LDA predicts that tetragonal SnCuO2 (P4mm, tetragonal) (remark: doubtful: it relaxed to a cell whose proportions differ from the given one's by over 8%) has a lowest optical phonon at the zone centre (negative if imaginary) of 159.3 cm⁻¹.
Experiment gives HgCsF3 (Pm-3m) a = 4.57 Å (cubic perovskite). GGA-PBEsol gives cubic perovskite HgCsF3 a lattice constant a of 4.579 Å, a density of 6.752 g/cm³ and a mean distance to the nearest neighbour of 2.479 Å.
GGA-PBE predicts that Fe7Si4 (P-6m2) has a density of states within about 0.4 eV of the Fermi level of 0.869 states/eV per atom, a spin polarisation near the Fermi level of -27.28 % and a largest spin moment on one atom of 2.205 μB.
GGA-PBE predicts that rhombohedral InMn2BiO6 (R3, rhombohedral) has a volume of 12.1 Å³ per atom.